With DFT (PBEsol), we obtain for In4As2PSb (I-4) a lowest q = 0 optical phonon frequency ν_opt (minus sign if imaginary) of 47.23 cm^-1. Calculations on BaSiN2 (I-42d) with DFT (PBEsol) yield a lowest q = 0 optical phonon frequency ν_opt (minus sign if imaginary) of 82.76 cm^-1. With PET-OMAD-S (machine-learned potential), we obtain for Ag8CuNi (Cmmm) (+1.5% (001) biaxial strain) a lowest q = 0 optical phonon frequency ν_opt (minus sign if imaginary) of 64.37 cm^-1. With PET-MAD-S 1.6 (machine-learned potential), we obtain for Au3Cu (Pm-3m) (+2% biaxial strain in the (110) plane) a lowest q = 0 optical phonon frequency ν_opt (minus sign if imaginary) of 72.18 cm^-1. With BEEF-vdW, we obtain for AgIn2 (Fm-3m) a lowest q = 0 optical phonon frequency ν_opt (minus sign if imaginary) of 91.98 cm^-1. Calculations on Li2SiN2 (I4/mmm) with DFT (PBEsol) yield a lowest q = 0 optical phonon frequency ν_opt (minus sign if imaginary) of 219.8 cm^-1, a mean high-frequency relative permittivity of 4.514 and a directionally averaged long-wavelength refractive index of 2.124. With DFT (PBEsol), we obtain for Nb4Ir4Ga2BiSb (I-4) a lowest q = 0 optical phonon frequency ν_opt (minus sign if imaginary) of 89.03 cm^-1. Calculations on Cd2PtO4 (Pbam) (lattice fixed to that of Ca2PtO4) with DFT (r2SCAN) yield a lowest q = 0 optical phonon frequency ν_opt (minus sign if imaginary) of 70.94 cm^-1.